DFT results

- CrCu3Au12 in P4/mmm, #123: r²SCAN nearest neighbours (Cu–Au) 2.82 Å, nearest neighbours (Au–Au) 2.83 Å, nearest neighbours (Cr–Au) 2.86 Å
- Ni2Pt6Zn in P42/mnm: r²SCAN nearest neighbours (Pt–Zn) 2.62 Å, nearest neighbours (Ni–Pt) 2.66 Å
- GdLuCu2Ge2 in P3m1: r²SCAN nearest neighbours (Cu–Ge) 2.45 Å, nearest neighbours (Lu–Cu) 2.83 Å, nearest neighbours (Gd–Ge) 2.97 Å
- La4BCl4 in C2/m, #12: r2SCAN+rVV10 nearest neighbours (La–B) 2.66 Å, nearest neighbours (La–Cl) 2.93 Å
- Hf2AlGe4 in P-4m2: r²SCAN nearest neighbours (Al–Ge) 2.50 Å, nearest neighbours (Ge–Ge) 2.65 Å, nearest neighbours (Hf–Ge) 2.77 Å
- K2Mn3(SO4)3(OH)2·2H2O in Cmc21: r2SCAN+U nearest neighbours (H–O) 0.97 Å, nearest neighbours (S–O) 1.47 Å, nearest neighbours (Mn–O) 2.12 Å, nearest neighbours (K–O) 2.85 Å
- Hg5InI in Imm2, #44: r²SCAN nearest neighbours (Hg–Hg) 2.99 Å, nearest neighbours (Hg–In) 3.00 Å, nearest neighbours (In–I) 3.29 Å
- Hf2MnAl3 in R-3m: r²SCAN nearest neighbours (Mn–Al) 2.61 Å, nearest neighbours (Hf–Al) 3.03 Å
- PaInBi2 in P4/mmm: r2SCAN+rVV10 nearest neighbours (In–Bi) 3.29 Å, nearest neighbours (Pa–Bi) 3.29 Å
- MnAu3Al in Cmcm, #63: r²SCAN nearest neighbours (Au–Al) 2.71 Å, nearest neighbours (Mn–Au) 2.73 Å
- BaPd5 in P6/mmm, #191: r²SCAN nearest neighbours (Pd–Pd) 2.70 Å, nearest neighbours (Ba–Pd) 3.20 Å
- Ba2GeO2Te2 in P21/m, #11: r2SCAN+rVV10 nearest neighbours (Ge–O) 1.79 Å, nearest neighbours (Ge–Te) 2.54 Å, nearest neighbours (Ba–O) 2.77 Å
- Ba2PdGe in R3m, #160: r2SCAN+rVV10 nearest neighbours (Pd–Ge) 2.59 Å, nearest neighbours (Ba–Ge) 3.33 Å, nearest neighbours (Ba–Pd) 3.33 Å
- HfZrGe2 in R-3m: r²SCAN nearest neighbours (Hf–Ge) 2.71 Å, nearest neighbours (Zr–Ge) 2.73 Å
- La4AsTe2S in P2/m: r2SCAN+rVV10 nearest neighbours (La–S) 2.97 Å, nearest neighbours (La–As) 3.00 Å, nearest neighbours (La–Te) 3.25 Å
- YFeNiP2 in I-4m2: r²SCAN nearest neighbours (Fe–P) 2.25 Å, nearest neighbours (Ni–P) 2.25 Å, nearest neighbours (Y–P) 2.98 Å
- KTi2Cl7 in P21/m, #11: r2SCAN+U+rVV10 nearest neighbours (Ti–Cl) 2.27 Å, nearest neighbours (K–Cl) 3.39 Å
- Lu4PuN5 in I4/mmm: r²SCAN nearest neighbours (Lu–N) 2.32 Å, nearest neighbours (Pu–N) 2.39 Å
- Ag5F in Cm: r²SCAN nearest neighbours (Ag–F) 2.31 Å, nearest neighbours (Ag–Ag) 2.84 Å
- BaZn2 in C2/c, #15: r²SCAN nearest neighbours (Zn–Zn) 2.70 Å, nearest neighbours (Ba–Zn) 3.30 Å
- La5Ga2Te2 in Cmce, #64: r2SCAN+rVV10 nearest neighbours (Ga–Ga) 2.75 Å, nearest neighbours (La–Ga) 3.20 Å, nearest neighbours (La–Te) 3.31 Å
- LaNi5P3 in Cmcm, #63: r²SCAN nearest neighbours (Ni–P) 2.16 Å, nearest neighbours (La–P) 3.08 Å
- SrSiH6 in R-3m, #166: r²SCAN nearest neighbours (Si–H) 1.59 Å, nearest neighbours (Sr–H) 2.51 Å
- Sr2AgIn3 in Cm, #8: r²SCAN nearest neighbours (Ag–In) 2.85 Å, nearest neighbours (In–In) 2.95 Å, nearest neighbours (Sr–In) 3.39 Å
- Tl2WBr6 in I4/m, #87: r2SCAN+U+rVV10 nearest neighbours (W–Br) 2.53 Å, nearest neighbours (Tl–Br) 3.41 Å
- CoPt2Zn in I4/mmm: r²SCAN nearest neighbours (Co–Pt) 2.66 Å, nearest neighbours (Pt–Zn) 2.66 Å
- Pd5Al2Ge in Pbam: r²SCAN nearest neighbours (Pd–Ge) 2.46 Å, nearest neighbours (Pd–Al) 2.53 Å
- Th4UO10 in R-3m: r2SCAN+U nearest neighbours (U–O) 2.37 Å, nearest neighbours (Th–O) 2.42 Å
- Au2InSb in Pm, #6: r²SCAN nearest neighbours (Au–In) 2.81 Å, nearest neighbours (Au–Sb) 2.82 Å
- RbAc2AgS4 in Cmcm, #63: r2SCAN+rVV10 nearest neighbours (Ag–S) 2.57 Å, nearest neighbours (Ac–S) 2.95 Å, nearest neighbours (Rb–S) 3.35 Å
- C8H20N2O4 in P-1, #2: r2SCAN+rVV10 nearest neighbours (H–O) 0.97 Å, nearest neighbours (H–N) 1.03 Å, nearest neighbours (C–H) 1.09 Å, nearest neighbours (C–O) 1.24 Å
- NaZn3(H2AsO4)(AsO4)2 in C2/c, #15: r²SCAN nearest neighbours (H–O) 1.08 Å, nearest neighbours (As–O) 1.67 Å, nearest neighbours (Zn–O) 2.02 Å, nearest neighbours (Na–O) 2.35 Å